Calculated properties

compound, system, method, length of the newly formed Si–C bond in the product [Å]
H-terminated Si(100)-(2×1) with one H per dimer atom, "reaction Si-H* + GaEt3 → Si-Et* + GaHEt2 (ligand's swap with surface hydrogen), calculated in a cell of 1.18 square nanometers", r²SCAN+rVV10, 1.90